Calculated properties

formula, space group, system, theory, remark, result
arsenic vacancy near the interface of (110)-oriented In0.5Ga0.5As with Al2O3, -, "9.1 Å into the In0.5Ga0.5As from interface 2, the lower (110) face of In0.5Ga0.5As against Al2O3, at a site bonded to 2 Ga + 2 In", r2SCAN meta-GGA, one site in one model; one charge is only metastable; the same calculation in HSE06 missed its lab check, transition level above valence band of In0.5Ga0.5As (+3/+2) -0.24 eV; transition level above valence band of In0.5Ga0.5As (+3/+1) -0.48 eV; transition level above valence band of In0.5Ga0.5As (+2/+1) -0.72 eV; transition level above valence band of In0.5Ga0.5As (+1/0) 0.54 eV; transition level above valence band of In0.5Ga0.5As (+1/-1) 0.42 eV; transition level above valence band of In0.5Ga0.5As (0/-1) 0.30 eV
gaseous Mo(NH2)2Cp2, -, -, ωB97X-D3(BJ), -, dipole moment 2.50 D
Pt, Fm-3m, Co on Pt's site at the coherent twin boundary on (111), PBEsol on r2SCAN geometries, not checked against measurements, "segregation energy (on the site nearest the fault plane, negative if bound) 0.027 eV; segregation energy (on the lowest site near the fault, negative if bound) -0.020 eV"
"Si(100)-(2×1), with one H on each dimer atom", -, "reaction Si-H* + Ta(OEt)5 → Si-Ta(OEt)4* + EtOH (ligand exchange on a hydrogen-ended surface), 1.18 nm² cell", r2SCAN+rVV10, not checked against measurements; crowded by its periodic images, activation barrier (from the adsorbed state) 1.02 eV; transition-state energy (relative to the separated reactants) 0.20 eV; reverse barrier (from the adsorbed products) 0.41 eV
gaseous Ir(acac)(C2H4), -, name: (acetylacetonato)(ethylene)iridium, binary-encounter-Bethe (BEB) theory on G0W0 levels//ωB97X-D3(BJ), not checked against measurements, peak total electron-impact ionization cross section 31.0 Å²; electron energy at the peak of the ionization cross section 73 eV
bare TiN(100), -, "C atom (bonded to 3 H and C; one of 4 alike) of intact adsorbed Hf(NEtMe)4, coverage 0.56 per nm²", r2SCAN+rVV10, -, bond length C-H 1.09 Å; bond length C-C 1.52 Å; height above the adsorbate-free surface's top heavy atom 4.2 Å
monoclinic Ga2O3, -, "complex of the O vacancy and C substituting for O, on the O site with 3 Ga neighbours at a mean 1.91 Å and the O site with 4 Ga neighbours at a mean 2.01 Å, net spin 0 μB at charge 0 and 1 μB at charge -1", HSE06 hybrid DFT, one charge is never the lowest (negative U), transition level above valence band (0/-1) 3.88 eV; transition level below conduction band (0/-1) 0.32 eV
reaction CoCl2* + SiCl3* → CoCl* + SiCl4* on the Co/Si-terminated CoSi2(110) surface, -, -, rev-vdW-DF2, "this method missed its lab check; the saddle is only one stage's, and another may be higher; a much lower path may exist; DFT didn't follow the whole path", activation barrier from the separately adsorbed reactants 2.14 eV
InAl3P4, P-43m, "Ta on In's site, an ordered alloy", DD-RSH-CAM, -, highest stable charge 2 e
"vacant O site with hydrogen introduced, located close to where amorphous Al2O3 meets the (001) face of bixbyite In2O3", -, 0.0 Å into the amorphous Al2O3 from interface 2, r2SCAN meta-GGA, one site in one model; includes a wider rearrangement of the stack; a lower structure may be missing; the passivant doesn't stay bonded at the defect; not checked against measurements, binding energy (positive if bound) relative to interstitial H 4.9 Å into the amorphous Al2O3 (Fermi level at the VBM of bixbyite In2O3) 0.08 eV; binding energy (positive if bound) relative to interstitial H 4.9 Å into the amorphous Al2O3 (Fermi level at mid-gap of bixbyite In2O3) 0.08 eV
MgO, -, "complex of the O vacancy and B substituting for Mg, charge +1, atom: B with 2 O at 1.43 Å and 3 Mg at 2.37 to 2.45 Å, part of the defect", PBEsol ΔSCF on r2SCAN geometries, "such values missed their lab check, which had only other elements", core-level B 1s binding-energy shift (relative to B on Mg's site at charge +1) -1.81 eV
clean Ta(110), -, "ordered monolayer of the phosphonic acid C10H6F17O3P (R-PO(OH)2 → RPO3* + H2, R = 1H,1H,2H,2H-perfluorodecyl)", r2SCAN+rVV10 on rev-vdW-DF2 geometries, this kind of calculation missed its lab check, "packing density with the lowest energy per molecule (out of 2.61, 3.26 and 3.72) 3.26 molecules/nm²"